Y₅As₃ (P6₃/mcm) by DFT-r2SCAN → E_f -1.26 eV/atom
Sc₂Pt₂BiSb (P-4m2) by DFT-HSE06 → E_f -1.25 eV/atom
W₁₄O₃₇N (Pmmm), no spin by DFT-r2SCAN → E_f -2.20 eV/atom
ordered Al₂Ge₀.₅Si₀.₅Te (Cm) by r²SCAN+rVV10 → E_f -0.21 eV/atom
Cs₂Tl₂PdSn₂Te₉ (P4₂/mcm) by r²SCAN+rVV10 → E_f -0.50 eV/atom
Cu₃Si₂ (R-3m) by DFT-r2SCAN → E_f 0.12 eV/atom
Na₄Pt₂O (I4/mmm) by DFT-r2SCAN → E_f -0.64 eV/atom
ordered Mg₀.₅Cd₀.₅SnP₂ (I-4) by DFT-r2SCAN → E_f -0.30 eV/atom
Sr3Rh (C2/m) by r²SCAN+rVV10 → E_f -0.13 eV/atom
LiSc₂Au (F-43m) by DFT-r2SCAN → E_f -0.30 eV/atom
Ni₃Be₄Si₂ (R3m) by DFT-PBEsol → E_f -0.40 eV/atom
Ni₂O₃ (R-3c) by DFT-r2SCAN → E_f -1.07 eV/atom; vs lab value: Ni2O3 (phase not stated): formation enthalpy -489.5 kJ/mol
Cs₂HgCd₂Te₃S (C2) by DFT-r2SCAN → E_f -0.83 eV/atom
Hf₂As₃ (P4/nmm) by DFT-r2SCAN → E_f -0.93 eV/atom
TiNiH3 (Cmcm) by DFT-r2SCAN → E_f -0.35 eV/atom
Li₈Al₁₆Nb₅V₃N₃₂ (P1) by SCAN → E_f -1.35 eV/atom